Task: estimate the r²SCAN+rVV10 result for amorphous Al53Y47 oxide (remark: a learned potential made the glass).
Answer: mean Born effective charge of aluminum 2.71 e, mean Born effective charge of oxygen -2.09 e and mean Born effective charge of yttrium 3.63 e

Q: What does r²SCAN+rVV10 give for a-Ag24Si10Sb13Se53 (at.%) (remark: a learned potential made the glass)?
A: The mean Born effective charge of silver is 1.14 e, the mean Born effective charge of antimony is 3.41 e, the mean Born effective charge of selenium is -1.84 e and the mean Born effective charge of silicon is 2.62 e.

Q: What does r²SCAN+rVV10 give for a-Si0.52Y0.21Mg0.17Al0.1O1.218N0.305 (remark: a learned potential made the glass)?
A: The mean Born effective charge of aluminum is 2.83 e, the mean Born effective charge of magnesium is 2.10 e, the mean Born effective charge of nitrogen is -2.24 e, the mean Born effective charge of oxygen is -1.94 e, the mean Born effective charge of silicon is 3.15 e and the mean Born effective charge of yttrium is 3.63 e.

Task: estimate the r²SCAN+rVV10 result for a-(In2O3)0.176(ZnO)0.341(SnO2)0.318(GeO2)0.165 (remark: a learned potential made the glass).
Answer: mean Born effective charge of germanium 3.42 e, mean Born effective charge of indium 3.29 e, mean Born effective charge of oxygen -2.04 e, mean Born effective charge of tin 3.99 e and mean Born effective charge of zinc 2.19 e

Task: estimate the r²SCAN+rVV10 result for a-(In2O3)0.709(WO3)0.291 (remark: a learned potential made the glass).
Answer: mean Born effective charge of indium 3.39 e, mean Born effective charge of oxygen -2.17 e and mean Born effective charge of tungsten 5.87 e

Task: estimate the r²SCAN+rVV10 result for a-(In2O3)0.537(SnO2)0.374(Al2O3)0.089 (remark: a learned potential made the glass).
Answer: mean Born effective charge of aluminum 2.85 e, mean Born effective charge of indium 3.28 e, mean Born effective charge of oxygen -2.10 e and mean Born effective charge of tin 3.96 e

Task: estimate the r²SCAN+rVV10 result for amorphous Ti83Zr17 oxide (remark: a learned potential made the glass).
Answer: mean Born effective charge of oxygen -2.68 e, mean Born effective charge of titanium 5.31 e and mean Born effective charge of zirconium 5.63 e

Q: What does r²SCAN+rVV10 give for a-(ZnO)0.7(SnO2)0.3 (remark: a learned potential made the glass)?
A: The mean Born effective charge of oxygen is -2.07 e, the mean Born effective charge of tin is 3.96 e and the mean Born effective charge of zinc is 2.15 e.

Task: estimate the r²SCAN+rVV10 result for a-Si44Te56 (at.%) (remark: a learned potential made the glass).
Answer: mean Born effective charge of silicon 1.22 e and mean Born effective charge of tellurium -0.96 e

Q: What does r²SCAN+rVV10 give for a-(TiO2)0.59(BaO)0.41 (remark: a learned potential made the glass)?
A: The mean Born effective charge of barium is 2.83 e, the mean Born effective charge of oxygen is -2.29 e and the mean Born effective charge of titanium is 4.20 e.

Task: estimate the r²SCAN+rVV10 result for amorphous Ta83Bi17 oxide (remark: a learned potential made the glass).
Answer: mean Born effective charge of bismuth 4.43 e, mean Born effective charge of oxygen -2.54 e and mean Born effective charge of tantalum 6.24 e

Q: What does r²SCAN+rVV10 give for amorphous Ti68Zr32 oxide (remark: a learned potential made the glass)?
A: The mean Born effective charge of oxygen is -2.62 e, the mean Born effective charge of titanium is 5.13 e and the mean Born effective charge of zirconium is 5.44 e.

Task: estimate the r²SCAN+rVV10 result for a-(SiO2)0.85(SrO)0.15 (remark: a learned potential made the glass).
Answer: mean Born effective charge of oxygen -1.65 e, mean Born effective charge of silicon 3.18 e and mean Born effective charge of strontium 2.41 e

Q: What does r²SCAN+rVV10 give for a-(Al2O3)0.418(TiO2)0.411(HfO2)0.17 (remark: a learned potential made the glass)?
A: The mean Born effective charge of aluminum is 3.05 e, the mean Born effective charge of hafnium is 4.90 e, the mean Born effective charge of oxygen is -2.14 e and the mean Born effective charge of titanium is 4.35 e.

Q: What does r²SCAN+rVV10 give for amorphous In72Sn28 oxide (remark: a learned potential made the glass)?
A: The mean Born effective charge of indium is 3.32 e, the mean Born effective charge of oxygen is -2.14 e and the mean Born effective charge of tin is 4.04 e.

Task: estimate the r²SCAN+rVV10 result for a-(SiO2)0.844(P2O5)0.092(B2O3)0.064 (remark: a learned potential made the glass).
Answer: mean Born effective charge of boron 2.30 e, mean Born effective charge of oxygen -1.56 e, mean Born effective charge of phosphorus 3.35 e and mean Born effective charge of silicon 3.25 e

Task: estimate the r²SCAN+rVV10 result for a-(TiO2)0.575(Ta2O5)0.149(ZrO2)0.276 (remark: a learned potential made the glass).
Answer: mean Born effective charge of oxygen -2.58 e, mean Born effective charge of tantalum 6.15 e, mean Born effective charge of titanium 5.09 e and mean Born effective charge of zirconium 5.49 e

Task: estimate the r²SCAN+rVV10 result for amorphous Ge21S65Te14 (remark: a learned potential made the glass).
Answer: mean Born effective charge of germanium 2.56 e, mean Born effective charge of sulfur -1.00 e and mean Born effective charge of tellurium 0.83 e

Q: What does r²SCAN+rVV10 give for a-(Ta2O5)0.37(TiO2)0.519(Bi2O3)0.111 (remark: a learned potential made the glass)?
A: The mean Born effective charge of bismuth is 4.60 e, the mean Born effective charge of oxygen is -2.62 e, the mean Born effective charge of tantalum is 6.38 e and the mean Born effective charge of titanium is 5.11 e.

Q: What does r²SCAN+rVV10 give for a-Si0.4Al0.38B0.22O1.3N0.266 (remark: a learned potential made the glass)?
A: The mean Born effective charge of aluminum is 2.75 e, the mean Born effective charge of boron is 2.10 e, the mean Born effective charge of nitrogen is -2.01 e, the mean Born effective charge of oxygen is -1.73 e and the mean Born effective charge of silicon is 3.17 e.

Task: estimate the r²SCAN+rVV10 result for a-Hf0.54Al0.46O0.708N0.708 (remark: a learned potential made the glass).
Answer: mean Born effective charge of aluminum 2.82 e, mean Born effective charge of hafnium 4.63 e, mean Born effective charge of nitrogen -2.95 e and mean Born effective charge of oxygen -2.44 e

Q: What does r²SCAN+rVV10 give for a-(Al2O3)0.46(ZrO2)0.54 (remark: a learned potential made the glass)?
A: The mean Born effective charge of aluminum is 2.91 e, the mean Born effective charge of oxygen is -2.15 e and the mean Born effective charge of zirconium is 4.79 e.

Q: What does r²SCAN+rVV10 give for a-(TiO2)0.51(BaO)0.49 (remark: a learned potential made the glass)?
A: The mean Born effective charge of barium is 2.79 e, the mean Born effective charge of oxygen is -2.25 e and the mean Born effective charge of titanium is 4.00 e.

Q: What does r²SCAN+rVV10 give for a-(Nb2O5)0.92(La2O3)0.08 (remark: a learned potential made the glass)?
A: The mean Born effective charge of lanthanum is 4.85 e, the mean Born effective charge of niobium is 6.15 e and the mean Born effective charge of oxygen is -2.50 e.